Calculated properties

Al2NiPt2Ru3 [No. 123], +1.8% [001]/[110] shear strain | PET-MAD-S 1.6 (machine-learned potential) | energy relative to the unstrained cell 2.234 meV/atom | shear stress 2.959 GPa
InGe2Te3 [No. 71], (001) plane strained biaxially by +3% | PET-OMat-S (machine-learned potential) | energy relative to the unstrained cell 13.19 meV/atom | mean in-plane stress, positive in tension 2.306 GPa
Bi2CdS4 [No. 166], uniaxially strained by +0.75% along [1-100] | MACE-MPA-0+D3(BJ) (machine-learned potential) | energy relative to the unstrained cell 0.278 meV/atom | uniaxial stress, positive in tension 0.487 GPa
zinc-blende MgTe, +1% (110) biaxial strain, out-of-plane dimension fixed | DFT (PBEsol) | energy relative to the unstrained cell 1.637 meV/atom | mean in-plane stress, positive in tension 0.794 GPa
CuAu3 [No. 221], +2% (110) biaxial strain, out-of-plane dimension fixed | DFT (PBEsol) | energy relative to the unstrained cell 12.56 meV/atom | mean in-plane stress, positive in tension 6.297 GPa
ψ-In2Au3, +1.6% (10-10) biaxial strain, out-of-plane dimension fixed | MACE-MPA-0 (machine-learned potential) | energy relative to the unstrained cell 4.640 meV/atom | mean in-plane stress, positive in tension 1.974 GPa
Pd2AuTe6 [P-31m], -1.2% biaxial strain in the (0001) plane | r2SCAN+rVV10 | energy relative to the unstrained cell 2.891 meV/atom | mean in-plane stress, positive in tension -1.507 GPa
trirutile-type Bi2MgO6, (001) plane strained biaxially by -1% | MACE-MPA-0 (machine-learned potential) | energy relative to the unstrained cell 1.548 meV/atom | mean in-plane stress, positive in tension -1.875 GPa
Al9Cu2 [No. 14], +6.75% [010]/[100] shear strain | DFT (r2SCAN) (remark: doubtful) | energy relative to the unstrained cell 7.284 meV/atom
zinc-blende HgSe, +1.5% [001]/[110] shear strain | WC | energy relative to the unstrained cell 0.380 meV/atom | shear stress 0.292 GPa
Pd2Co [No. 71], +2.25% (001) biaxial strain, out-of-plane dimension fixed | SevenNet-0 (machine-learned potential) | energy relative to the unstrained cell 17.39 meV/atom | mean in-plane stress, positive in tension 8.305 GPa
TeSe [No. 1], uniaxially strained by -0.5% along [100] | rev-vdW-DF2 (remark: doubtful: it relaxed to a cell whose proportions differ from the given one's by over 8%) | energy relative to the unstrained cell 0.078 meV/atom | uniaxial stress, positive in tension -0.136 GPa
Cu12AgNiGe2 [No. 44], -3.6% (001) biaxial strain, out-of-plane dimension fixed | PET-OMat-S (machine-learned potential) | energy relative to the unstrained cell 32.90 meV/atom | mean in-plane stress, positive in tension -12.85 GPa
A15 SnV3 [No. 223], -1.5% (111) biaxial strain, out-of-plane dimension fixed | DFT (r2SCAN) | energy relative to the unstrained cell 8.113 meV/atom | mean in-plane stress, positive in tension -5.824 GPa
CuMn5Ge2 [No. 38], uniaxially strained by -3% along [010] | MACE-MPA-0 (machine-learned potential) | energy relative to the unstrained cell 5.233 meV/atom | uniaxial stress, positive in tension -4.696 GPa
Hg3MgSe4 [No. 7], uniaxial [001] strain of +2%, laterally clamped | DFT (r2SCAN) | energy relative to the unstrained cell 2.600 meV/atom | uniaxial stress, positive in tension 1.469 GPa
La2AgAuO4 [P-1], +2% uniaxial strain along [010], other dimensions held | DFT (PBEsol) | energy relative to the unstrained cell 2.570 meV/atom | uniaxial stress, positive in tension 2.519 GPa
C8H8N18O8 [No. 2], +2% (001) biaxial strain, out-of-plane dimension fixed | SevenNet-0+D3(BJ) (machine-learned potential) (remark: doubtful: it relaxed to a cell whose proportions differ from the given one's by over 8%) | energy relative to the unstrained cell 1.062 meV/atom | mean in-plane stress, positive in tension 0.733 GPa
SnZrTe4 [No. 36], uniaxially strained by +0.75% along [010] | r2SCAN+D3(BJ) | energy relative to the unstrained cell 0.113 meV/atom | uniaxial stress, positive in tension 0.173 GPa
Pb2YNbO6 [C2/m], +2.4% biaxial strain in the (001) plane | DFT (LDA) | energy relative to the unstrained cell 9.597 meV/atom | mean in-plane stress, positive in tension 4.656 GPa
RhCs3F6 [No. 12], uniaxially strained by +2% along [010] | DFT (r2SCAN) | energy relative to the unstrained cell 0.411 meV/atom | uniaxial stress, positive in tension 0.425 GPa
Sn6TeSe [No. 25], +1.6% (010) biaxial strain, out-of-plane dimension fixed | PET-OMAD-S (machine-learned potential) | energy relative to the unstrained cell 5.770 meV/atom | mean in-plane stress, positive in tension 1.909 GPa
CsPtF6 [R-3m], -2% uniaxial strain along [1-100] | PET-MAD-S 1.6 (machine-learned potential) | energy relative to the unstrained cell 0.849 meV/atom | uniaxial stress, positive in tension -0.720 GPa
Ga6InAs3Sb4 [No. 160], (0001) plane strained biaxially by -1% | SevenNet-l3i5+D3(BJ) (machine-learned potential) | energy relative to the unstrained cell 1.530 meV/atom | mean in-plane stress, positive in tension -0.944 GPa
AlLaS3 [No. 167], uniaxially strained by +3% along [1-100] | DFT (PBEsol) | energy relative to the unstrained cell 4.460 meV/atom | uniaxial stress, positive in tension 2.414 GPa
Ga2In4Se5S [No. 156], uniaxially strained by +2.4% along [1-100] | rev-vdW-DF2 | energy relative to the unstrained cell 2.860 meV/atom | uniaxial stress, positive in tension 1.398 GPa
Ga4AgNi [No. 123], uniaxially strained by -1% along [001] | BEEF-vdW (remark: doubtful) | energy relative to the unstrained cell 0.303 meV/atom
orthorhombic tridymite (SiO2) [No. 20], uniaxially strained by -1% along [100] | non-SCC DFTB (tight binding) | energy relative to the unstrained cell 0.193 meV/atom | uniaxial stress, positive in tension -0.443 GPa
Ni2Mn [No. 11], uniaxially strained by +1.5% along [100] | DFT (r2SCAN) (remark: doubtful) | energy relative to the unstrained cell 0.994 meV/atom | uniaxial stress, positive in tension 2.266 GPa
spinel Ga2ZnO4 [No. 227], uniaxial [001] strain of +1.6%, laterally clamped | vdW-DF3-opt1 | energy relative to the unstrained cell 1.450 meV/atom | uniaxial stress, positive in tension 3.929 GPa
α-quartz GeO2 [P3121], -3% uniaxial strain along [0001] | rigid-ion Morse (force field) | energy relative to the unstrained cell 1.850 meV/atom | uniaxial stress, positive in tension -1.259 GPa
Mg2GeO4 [No. 122], (001) plane strained biaxially by +1.5% | rigid-ion Morse (force field) | energy relative to the unstrained cell 0.962 meV/atom | mean in-plane stress, positive in tension 0.896 GPa